Si(100)-(2×1), with one H on each dimer atom, carrying the product of Si-H* + Ru(cymene)(chd) → Si-Ru(cymene)(chd·H)*, reaction Ru(cymene)(chd·H)* + H2 → RuH(cymene)* + chd·H2, 1.18 nm² cell, gas at 10 Pa; transition-state theory on optB88-vdW//r2SCAN+rVV10 (remark: not checked against measurements; a lower path may exist; the precursor's own reaction is doubtful; the saddle may be that of another motion); log10 of the net rate per site in s⁻¹ at 150 °C, ignoring competing reactions: -5.9; log10 of the net rate per site in s⁻¹ at 250 °C, ignoring competing reactions: -3.8; log10 of the net rate per site in s⁻¹ at 350 °C, ignoring competing reactions: -2.3; log10 of the net rate per site in s⁻¹ at 450 °C, ignoring competing reactions: -1.2
bare Mo(110), reaction C5H14NSi* → CH2* + C4H12NSi* at a full inhibitor layer of (dimethylamino)trimethylsilane (bound by SiMe3(NMe2) → SiC5H14N* + ½ H2; 2.0 per nm²), 1.54 nm² cell; transition-state theory on rev-vdW-DF2//r2SCAN+rVV10 (remark: r2SCAN+rVV10 missed its lab check on layers' densities and losses; faster ways of decomposing weren't searched; the product can fall back, so it assumes a further step that takes 1 s; the products may lie far above their lowest places; with estimated vibrations); log10 of the net rate per site in s⁻¹ at 150 °C, ignoring competing reactions: 3.1; log10 of the net rate per site in s⁻¹ at 250 °C, ignoring competing reactions: 2.3; log10 of the net rate per site in s⁻¹ at 350 °C, ignoring competing reactions: 1.8; log10 of the net rate per site in s⁻¹ at 450 °C, ignoring competing reactions: 1.4
clean Cu(111) surface, reaction Ru(dmpd)2 → C14H21Ru* + H* (by C-H scission; Ru(dmpd)2 = bis(2,4-dimethylpentadienyl)ruthenium) at a full inhibitor layer of aniline (bound by aniline → C6H6N* + ½ H2; 5.4 per nm²), less one molecule per cell,, 1.48 nm² cell, gas at 10 Pa; transition-state theory on optB88-vdW//r2SCAN+rVV10 (remark: not checked against measurements; a product has no bond to the surface, and might desorb; with estimated vibrations); log10 of the net rate per site in s⁻¹ at 150 °C, ignoring competing reactions: -30.0; log10 of the net rate per site in s⁻¹ at 250 °C, ignoring competing reactions: -24.4; log10 of the net rate per site in s⁻¹ at 350 °C, ignoring competing reactions: -20.6
amorphous Ta$_2$O$_5$ film surface with an areal OH density of 4.7/nm², reaction MoCl5 → MoCl4* + Cl* at a full inhibitor layer of butanethiol (bound by BuSH + OH* → C4H9S* + H2O; 3.1 per nm²), less one molecule per cell,, 1.27 nm² cell, gas at 10 Pa; transition-state theory on optB88-vdW//r2SCAN+rVV10 (remark: not checked against measurements; from a constrained structure, not a true saddle; in the adsorbed product the ligand only bridges to the surface; no saddle was found; one patch of a glass that a learned potential made; other bonds change too; the inhibitors move aside, over an unknown barrier; the product can fall back, so it assumes a further step that takes 1 s; the slab has a lower form; with estimated vibrations); log10 of the net rate per site in s⁻¹ at 250 °C, ignoring competing reactions: -1.9; log10 of the net rate per site in s⁻¹ at 400 °C, ignoring competing reactions: -3.7; log10 of the net rate per site in s⁻¹ at 550 °C, ignoring competing reactions: -5.5
bare W(110), reaction Hf(NMe2)4 → C8H23HfN4* + H* (by C-H scission; Hf(NMe2)4 = tetrakis(dimethylamido)hafnium) at a full inhibitor layer of (tert-butyl)(dimethylamino)dimethylsilane (bound by SiMe2(tBu)(NMe2) → SiC8H20N* + ½ H2; 2.0 per nm²), less one molecule per cell,, 1.48 nm² cell, gas at 10 Pa; transition-state theory on r2SCAN+rVV10 (remark: not checked against measurements; an unconfirmed saddle; with estimated vibrations); log10 of the net rate per site in s⁻¹ at 150 °C, ignoring competing reactions: 3.1; log10 of the net rate per site in s⁻¹ at 250 °C, ignoring competing reactions: 1.3; log10 of the net rate per site in s⁻¹ at 350 °C, ignoring competing reactions: 0.0
amorphous WO$_3$ with an OH density of 4.1 nm⁻², as a model of native W oxide, reaction C2H5O* + H2O → EtOH + OH* at a full inhibitor layer of ethanol (bound by EtOH + OH* → C2H5O* + H2O; 3.4 per nm²), 1.46 nm² cell, gas at 10 Pa; transition-state theory on ωB97M-V//r2SCAN+rVV10 (remark: r2SCAN+rVV10 missed its lab check on layers' densities and losses; a lower path may exist; one patch of a glass that a learned potential made; the loss may only thin the layer); log10 of the net rate per site in s⁻¹ at 150 °C, ignoring competing reactions: -9.3; log10 of the net rate per site in s⁻¹ at 250 °C, ignoring competing reactions: -6.9; log10 of the net rate per site in s⁻¹ at 350 °C, ignoring competing reactions: -5.3; log10 of the net rate per site in s⁻¹ at 450 °C, ignoring competing reactions: -4.1
amorphous Al$_2$O$_3$ film surface with an areal OH density of 7.2/nm², reaction O-H* + Mo(NtBu)2(NMe2)2 → O-Mo(NtBu)2(NMe2)* + HNMe2 (Mo(NtBu)2(NMe2)2 = bis(tert-butylimido)bis(dimethylamido)molybdenum) at a full inhibitor layer of ethanol (bound by EtOH + OH* → C2H5O* + H2O; 5.4 per nm²), less one molecule per cell,, 1.11 nm² cell, gas at 10 Pa; transition-state theory on rev-vdW-DF2//r2SCAN+rVV10 (remark: not checked against measurements; crowded by its periodic images; from a constrained structure, not a true saddle; one patch of a glass that a learned potential made; the slab has a lower form; the top may be a constrained point on the way into the layer; with estimated vibrations); log10 of the net rate per site in s⁻¹ at 150 °C, ignoring competing reactions: -23.2; log10 of the net rate per site in s⁻¹ at 250 °C, ignoring competing reactions: -19.8; log10 of the net rate per site in s⁻¹ at 350 °C, ignoring competing reactions: -17.6
clean TiN (100) facet, reaction [CH3O3S]* + MoCl5 → Cl* + [CH3O3S]MoCl4* at a full inhibitor layer of methanesulfonic acid (bound by MeSO3H → CH3SO3* + ½ H2; 5.6 per nm²), 1.78 nm² cell, gas at 10 Pa; transition-state theory on r2SCAN+rVV10 (remark: not checked against measurements; from a constrained structure, not a true saddle; the adsorbed precursor is ionized, so this holds only at about one per cell; the final products' energy is unknown; with estimated vibrations); log10 of the net rate per site in s⁻¹ at 250 °C, ignoring competing reactions: -35.5; log10 of the net rate per site in s⁻¹ at 400 °C, ignoring competing reactions: -28.1; log10 of the net rate per site in s⁻¹ at 550 °C, ignoring competing reactions: -23.3
H-capped germanium (100)-(2×1) surface, one H on each atom of the dimers, reaction MoF6 → MoF5* + F*, 1.28 nm² cell, gas at 10 Pa; transition-state theory on r2SCAN+rVV10 (remark: this method missed its lab check on sticking probabilities; a structure isn't fully relaxed; an electron probably moves on adsorption; its electronic state is in doubt; the product can fall back, so it assumes a further step that takes 1 s; with estimated vibrations); log10 of the net rate per site in s⁻¹ at 150 °C, ignoring competing reactions: -21.2; log10 of the net rate per site in s⁻¹ at 250 °C, ignoring competing reactions: -19.5; log10 of the net rate per site in s⁻¹ at 350 °C, ignoring competing reactions: -18.3; log10 of the net rate per site in s⁻¹ at 450 °C, ignoring competing reactions: -17.5
amorphous HfO2 with 6.7 OH per nm², reaction O-H* + Hf(NMe2)4 → O-Hf(NMe2)3* + HNMe2 (Hf(NMe2)4 = tetrakis(dimethylamido)hafnium) at a full inhibitor layer of octylphosphonic acid (bound by OctPO3H2 + OH* → PC8H17O3* + H* + H2O; 5.0 per nm²), less one molecule per cell,, 1.19 nm² cell, gas at 10 Pa; transition-state theory on r2SCAN+rVV10 (remark: not checked against measurements; from a constrained structure, not a true saddle; one patch of a glass that a learned potential made; the final products' energy is unknown; the reference layer relaxed to a lower form; with estimated vibrations); log10 of the net rate per site in s⁻¹ at 150 °C, ignoring competing reactions: -61.5; log10 of the net rate per site in s⁻¹ at 250 °C, ignoring competing reactions: -50.8; log10 of the net rate per site in s⁻¹ at 350 °C, ignoring competing reactions: -43.5
clean Ru(0001) surface, reaction Ru(EtCp)2 → C14H17Ru* + H* (by C-H scission; Ru(EtCp)2 = bis(ethylcyclopentadienyl)ruthenium) at a full inhibitor layer of benzoic acid (bound by PhCOOH → C7H5O2* + ½ H2; 1.9 per nm²), less one molecule per cell,, 1.57 nm² cell, gas at 10 Pa; transition-state theory on optB88-vdW//r2SCAN+rVV10 (remark: not checked against measurements; an unconfirmed saddle; no path to this product was searched; the inhibitors move aside, over an unknown barrier; with estimated vibrations); log10 of the net rate per site in s⁻¹ at 150 °C, ignoring competing reactions: 0.1; log10 of the net rate per site in s⁻¹ at 250 °C, ignoring competing reactions: 2.5; log10 of the net rate per site in s⁻¹ at 350 °C, ignoring competing reactions: 3.9
amorphous Si$_2$N$_2$O functionalized with NH$_2$ at 1.7/nm², OH at 3.4/nm² and NH at 3.4/nm², reaction Ru(dmbd)(CO)3 → Ru(dmbd)(CO)2* + CO (Ru(dmbd)(CO)3 = tricarbonyl(2,3-dimethylbutadiene)ruthenium), 1.18 nm² cell, gas at 10 Pa; transition-state theory on r2SCAN+rVV10 (remark: this method missed its lab check on sticking probabilities; its edge-sharing tetrahedra may be unusually reactive; one patch of a glass that a learned potential made; the slab has a lower form); log10 of the net rate per site in s⁻¹ at 150 °C, ignoring competing reactions: -12.4; log10 of the net rate per site in s⁻¹ at 250 °C, ignoring competing reactions: -10.3; log10 of the net rate per site in s⁻¹ at 350 °C, ignoring competing reactions: -8.9; log10 of the net rate per site in s⁻¹ at 450 °C, ignoring competing reactions: -7.9
native cobalt oxide, modelled as wurtzite CoO(0001) with 5.7 bridging OH/nm², reaction MoCl5 → MoCl4* + Cl* at a full inhibitor layer of 3-hexyne (bound by hexyne + H* → C6H11*; 2.8 per nm²), 1.40 nm² cell, gas at 10 Pa; transition-state theory on HSE06-D3(BJ)//r2SCAN+rVV10 (remark: not checked against measurements; from a constrained structure, not a true saddle; its electronic state is in doubt; the adsorbed precursor is ionized, so this holds only at about one per cell; the product can fall back, so it assumes a further step that takes 1 s; with estimated vibrations); log10 of the net rate per site in s⁻¹ at 250 °C, ignoring competing reactions: -9.1; log10 of the net rate per site in s⁻¹ at 400 °C, ignoring competing reactions: -9.9; log10 of the net rate per site in s⁻¹ at 550 °C, ignoring competing reactions: -10.5
amorphous SiO2 with 4.1 OH per nm², reaction Mo(MeCp)(CO)2(NO) → Mo(MeCp)(CO)(NO)* + CO (Mo(MeCp)(CO)2(NO) = dicarbonyl(methylcyclopentadienyl)(nitrosyl)molybdenum) at a full inhibitor layer of bis(dimethylamino)dimethylsilane (bound by SiMe2(NMe2)2 + H* → SiC4H12N* + C2H7N; 2.1 per nm²), less one molecule per cell,, 1.45 nm² cell, gas at 10 Pa; transition-state theory on HSE06-D3(BJ)//r2SCAN+rVV10 (remark: not checked against measurements; one patch of a glass that a learned potential made; the reference layer relaxed to a lower form; the slab has a lower form; with estimated vibrations); log10 of the net rate per site in s⁻¹ at 150 °C, ignoring competing reactions: -17.8; log10 of the net rate per site in s⁻¹ at 250 °C, ignoring competing reactions: -14.8; log10 of the net rate per site in s⁻¹ at 350 °C, ignoring competing reactions: -12.7
disordered RuO2 layer on Ru(0001), with 3.8 OH per nm² (a model of ruthenium's native oxide), reaction HfCl4 → HfCl3* + Cl* at a full inhibitor layer of pyridine (bound by pyridine → pyridine*; 1.9 per nm²), 1.57 nm² cell, gas at 10 Pa; transition-state theory on optB88-vdW//r2SCAN+rVV10 (remark: not checked against measurements; an upper limit; its electronic state is in doubt; one patch of a glass that a learned potential made; the reference layer relaxed to a lower form; with estimated vibrations); log10 of the net rate per site in s⁻¹ at 150 °C, ignoring competing reactions: 4.2; log10 of the net rate per site in s⁻¹ at 250 °C, ignoring competing reactions: 4.1; log10 of the net rate per site in s⁻¹ at 350 °C, ignoring competing reactions: 4.1
clean TiC (100) facet, reaction C4H9S* → C4H9* + S* at a full inhibitor layer of butanethiol (bound by BuSH → C4H9S* + H*; 2.5 per nm²), 1.21 nm² cell; transition-state theory on optB88-vdW//r2SCAN+rVV10 (remark: r2SCAN+rVV10 missed its lab check on layers' densities and losses; a product that is written as adsorbed lies loose; the loss may only thin the layer; the product can fall back, so it assumes a further step that takes 1 s; the products may lie far above their lowest places; with estimated vibrations); log10 of the net rate per site in s⁻¹ at 150 °C, ignoring competing reactions: -4.3; log10 of the net rate per site in s⁻¹ at 250 °C, ignoring competing reactions: -3.3; log10 of the net rate per site in s⁻¹ at 350 °C, ignoring competing reactions: -2.6; log10 of the net rate per site in s⁻¹ at 450 °C, ignoring competing reactions: -2.1
amorphous InGaZnO$_4$ film surface with an areal OH density of 6.9/nm², reaction Hf(OtBu)4 → Hf(OtBu)3* + OtBu* (with one of the surface's OH pulled off it and onto the Hf in the product's settled form; Hf(OtBu)4 = tetrakis(tert-butoxo)hafnium), 2.33 nm² cell, gas at 10 Pa; transition-state theory on r2SCAN+rVV10 (remark: this method missed its lab check on sticking probabilities; a lower path may exist; includes a rearrangement of the surface; one patch of a glass that a learned potential made; the adsorbed molecule has a nearly broken bond; the product can fall back, so it assumes a further step that takes 1 s; the slab has a lower form; with estimated vibrations); log10 of the net rate per site in s⁻¹ at 150 °C, ignoring competing reactions: -11.9; log10 of the net rate per site in s⁻¹ at 250 °C, ignoring competing reactions: -9.9; log10 of the net rate per site in s⁻¹ at 350 °C, ignoring competing reactions: -8.5; log10 of the net rate per site in s⁻¹ at 450 °C, ignoring competing reactions: -7.8
Cu2O(100) with 5.6 bridging OH per nm² (a model of copper's native oxide), reaction O-H* + MoO2(acac)2 → O-MoO(OH)(acac)2* (MoO2(acac)2 = bis(acetylacetonato)dioxomolybdenum), 1.43 nm² cell, gas at 10 Pa; transition-state theory on optB88-vdW//r2SCAN+rVV10 (remark: r2SCAN+rVV10 missed its lab check on sticking probabilities; a higher saddle may lie on the way; an unconfirmed saddle; crowded by its periodic images; from a constrained structure, not a true saddle; the product can fall back, so it assumes a further step that takes 1 s; with estimated vibrations); log10 of the net rate per site in s⁻¹ at 150 °C, ignoring competing reactions: -0.3; log10 of the net rate per site in s⁻¹ at 250 °C, ignoring competing reactions: -2.4; log10 of the net rate per site in s⁻¹ at 350 °C, ignoring competing reactions: -4.7; log10 of the net rate per site in s⁻¹ at 450 °C, ignoring competing reactions: -6.4
β-Si3N4(0001) with 6.0 OH and 6.0 NH per nm², carrying the product of O-H* + Mo(PhEt)2 → O-Mo(PhEt)(PhEt·H)*, reaction Mo(PhEt)(PhEt·H)* + H2 → MoH(PhEt)* + PhEt·H2, 1.50 nm² cell, gas at 10 Pa; transition-state theory on ωB97M-V//r2SCAN+rVV10 (remark: not checked against measurements; a higher saddle may lie on the way; a lower path may exist; the reference surface relaxed to a lower form; the slab has a lower form; the surface rearranged as it relaxed; with estimated vibrations); log10 of the net rate per site in s⁻¹ at 150 °C, ignoring competing reactions: -12.3; log10 of the net rate per site in s⁻¹ at 250 °C, ignoring competing reactions: -9.3; log10 of the net rate per site in s⁻¹ at 350 °C, ignoring competing reactions: -7.3; log10 of the net rate per site in s⁻¹ at 450 °C, ignoring competing reactions: -5.8
clean Pt(111) surface, reaction C4H10O3P* → C4H9O3P + H* at a full inhibitor layer of butylphosphonic acid (bound by BuPO3H2 → PC4H10O3* + ½ H2; 4.8 per nm²), 1.67 nm² cell; transition-state theory on rev-vdW-DF2//r2SCAN+rVV10 (remark: r2SCAN+rVV10 missed its lab check on layers' densities and losses; faster ways of decomposing weren't searched; other bonds change too; the reference surface relaxed to a lower form); log10 of the net rate per site in s⁻¹ at 150 °C, ignoring competing reactions: -11.4; log10 of the net rate per site in s⁻¹ at 250 °C, ignoring competing reactions: -5.1; log10 of the net rate per site in s⁻¹ at 350 °C, ignoring competing reactions: -0.8; log10 of the net rate per site in s⁻¹ at 450 °C, ignoring competing reactions: 2.2
bare TaN(100), cubic phase, distorted, reaction Ru(EtCp)2 → Ru(EtCp)* + EtCp* (Ru(EtCp)2 = bis(ethylcyclopentadienyl)ruthenium), 1.54 nm² cell, gas at 10 Pa; transition-state theory on r2SCAN+rVV10 (remark: this method missed its lab check on sticking probabilities; a higher saddle may lie on the way; a structure isn't fully relaxed; the ideal slab's distortion is peculiar to this cell; the saddle may be that of another motion); log10 of the net rate per site in s⁻¹ at 150 °C, ignoring competing reactions: 1.8; log10 of the net rate per site in s⁻¹ at 250 °C, ignoring competing reactions: 1.4; log10 of the net rate per site in s⁻¹ at 350 °C, ignoring competing reactions: 1.0; log10 of the net rate per site in s⁻¹ at 450 °C, ignoring competing reactions: 0.7
bare C54-TiSi2(001), reaction C2H5O* → C2H5* + O* at a full inhibitor layer of ethanol (bound by EtOH → C2H5O* + H*; 5.1 per nm²), 1.57 nm² cell; transition-state theory on rev-vdW-DF2//r2SCAN+rVV10 (remark: r2SCAN+rVV10 missed its lab check on layers' densities and losses; a lower path may exist; other bonds change too; the loss may only thin the layer; the product can fall back, so it assumes a further step that takes 1 s; the products may lie far above their lowest places; the slab has a lower form; with estimated vibrations); log10 of the net rate per site in s⁻¹ at 150 °C, ignoring competing reactions: -5.3; log10 of the net rate per site in s⁻¹ at 250 °C, ignoring competing reactions: -1.8; log10 of the net rate per site in s⁻¹ at 350 °C, ignoring competing reactions: -0.9; log10 of the net rate per site in s⁻¹ at 450 °C, ignoring competing reactions: -0.8
Si$_{0.5}$Ge$_{0.5}$(100) carrying OH on the Si and H on the Ge of each dimer, alternately on either side of the row, reaction MoO2Cl2 → MoOCl2(H)* + O* (in which the surface's Si-Ge bond parts, with what it took from the surface in brackets, with further changes of bonds), 1.22 nm² cell, gas at 10 Pa; transition-state theory on optB88-vdW//r2SCAN+rVV10 (remark: r2SCAN+rVV10 missed its lab check on sticking probabilities; a lower, reacted state exists; one random arrangement of the alloy; other bonds change too; the product can fall back, so it assumes a further step that takes 1 s; with estimated vibrations); log10 of the net rate per site in s⁻¹ at 150 °C, ignoring competing reactions: -1.0; log10 of the net rate per site in s⁻¹ at 250 °C, ignoring competing reactions: -1.1; log10 of the net rate per site in s⁻¹ at 350 °C, ignoring competing reactions: -2.0; log10 of the net rate per site in s⁻¹ at 450 °C, ignoring competing reactions: -3.7